DFT results

According to RPBE ΔSCF on r2SCAN+rVV10 geometries, a surface Ni atom (bonded to 4 Si, and to Cl and W of the adsorbate; 0.3 Å above the adsorbate-free surface's top heavy atom) beside reacted WCl5 (split into Cl4W (on Ni and Si) and Cl (on Si)) on clean NiSi(010) (Pnma setting, b the shortest axis) (adsorbate coverage of 0.89 per nm²) (remark: its lab check passed, but had no case like this; the thin slab distorts; the surface is metastable, as it has a lower form; other products may be lower) has a ΔEB(Ni 2p3/2) relative to the substrate line of -0.70 eV.